Computed values

Within PBE0-D3(BJ)//ωB97X-D3(BJ), the gas-phase dissociative ionization e⁻ + MnCp → Mn⁺ + Cp + 2 e⁻ (remark: not checked against measurements) is found to have a thermochemical threshold energy at 0 K of 9.72 eV.
The reaction Si-CH3 + H2 → Si-H + CH4 of one molecule with one Si-CH3 bond in carbon-doped oxide (SiCOH) with one CH3 for every three Si (amorphous Si₃₀C₁₀O₅₅H₃₀ model) (transition state of attack on Si (linked to 3 O, 1 C) with C leaving (linked to 3 H, 1 Si, at 110°/111°/112° to the bond), for one representative linkage of 1.83 Å) was studied in r2SCAN+rVV10 (remark: the glass is a bond-switching model; other bonds change too), where its imaginary wavenumber with the rest of the glass held still equals 1244 cm-1, its distance from the attacked Si to the leaving C equals 2.14 Å, its distance from the attacked Si to the molecule's attacking H equals 1.66 Å, its distance from the molecule's attacking H to the transferred H equals 1.14 Å and its distance from the leaving C to the transferred H equals 1.35 Å.
The reaction La(CH3)* + 2 F* → La vacancy + LaF2(CH3)(g) at a top La atom (originally bonded to 9 F) on LaF3(0001) (1.33 nm² cell) was studied in RPBE//r2SCAN+rVV10 (remark: not checked against measurements), where its desorption energy of the etch product equals 2.75 eV.
Within HSE06 hybrid DFT, Zn on Si's site in β-Si3N4 (P63/m) (net spin 2 μB at charge 0 and 1 μB at charge -1) (remark: from an extrapolated curve; such barriers missed their lab check, and real ones can be far lower) is found to have a classical capture barrier from the configuration-coordinate curves (hole capture at charge -1) of 0.00 eV and a Marcus capture barrier (hole capture at charge -1) of 0.00 eV.
Within ωB97M(2)//PBE0-D3(BJ), the gas-phase reaction Ga(OEt)3 + H2S → Ga(OEt)2(SH) + EtOH (remark: not checked against measurements) is found to have a reaction enthalpy at 298 K of -31.3 kJ/mol.
the reaction AlH(N(CH3)2)2* → Al(N(CH3)2)2* + H* on Al-terminated RuAl(100) was studied in r2SCAN+rVV10//rev-vdW-DF2 (remark: this method puts whole depositions too far uphill), where its reaction energy (each species adsorbed separately) equals 1.25 eV.
The reaction Si-O + H2 → Si-H + H-O of one molecule with one Si-O bond in amorphous silicon oxycarbide with 9% C and no H (modelled as Si42C10O64) (lowest found in a search over such bonds) was studied in r2SCAN+rVV10 (remark: barely checked against measurements; the glass is a bond-switching model; probably about 0.2 eV too low, to judge by coupled cluster on molecules), where its transition-state energy (relative to the free gas and the empty glass) equals 1.45 eV.
A Zn atom (bonded to 3 O; to 4 O without the defect; 2.83 Å from the defect) at an O vacancy holding two H (charge +2; as one H on metal and a hydroxyl; the missing O was bonded to 1 In and 3 Zn; nearest metals Zn at 1.9 Å, Zn at 2.2 Å, In at 2.3 Å, Zn at 2.8 Å and Zn at 3.1 Å) in amorphous In-Zn oxide (In:Zn = 1:5) was studied in r2SCAN meta-GGA (remark: not checked against measurements; a learned potential made the glass; without the cell's charged background, about 0.2 eV higher per unit of positive charge; with the core hole its sign may differ), where its initial-state Zn 1s binding-energy shift (relative to its element's mean in the defect-free film) equals 1.25 eV and its initial-state Zn 1s binding-energy shift (relative to the same atom without the defect) equals 0.70 eV.
the aqueous half-reaction [SnCl2(H2O)4]²⁺ + 2 e⁻ ⇌ [SnCl2(H2O)2] + 2 H2O was studied in ωB97M-V/C-PCM//B3LYP-D4 with no outer waters and a literature proton hydration energy (remark: the same calculation in ωB97M-V/SMD missed its lab check), where its standard reduction potential vs SHE equals 1.32 V.
Within r2SCAN-D4//ωB97X-D3(BJ), the gas-phase dissociative ionization e⁻ + ZrCl4(NMe3) → ZrCl4⁺ + NMe3 + 2 e⁻ (remark: not checked against measurements) is found to have a thermochemical threshold energy at 0 K of 12.02 eV.
A Ga atom (neighbours O at 1.83, 1.85, 1.90 and 1.90 Å; nearest metal Zn at 3.01 Å; 4.36 Å from the defect) at an O vacancy (charge +1; the missing O was bonded to 2 In, 1 Ga and 1 Zn; nearest metals In at 2.0 Å, Zn at 2.2 Å, Ga at 2.3 Å, In at 2.8 Å and Zn at 3.2 Å) in amorphous InGaZnO4 was studied in HSE06 on r2SCAN geometries (remark: a learned potential made the glass; it may ionize in a larger cell; this form is never the stable one in HSE06), where its net s spin on the atom (in its PAW sphere) equals 0.007 electrons, its net p spin on the atom (in its PAW sphere) equals 0.006 electrons and its net d spin on the atom (in its PAW sphere) equals 0.001 electrons.
wurtzite-type AlN doped with calcium on 4.17% of the cation sites and oxygen on 4.17% of the anion sites (zero pressure, single Al₄₆Ca₂N₄₆O₂ SQS realization, lowest switching path found with all atoms free to move independently, 48 f.u.) was studied in DFT (PBEsol) (remark: not checked against measurements), where its switching barrier equals 81.3 meV per formula unit.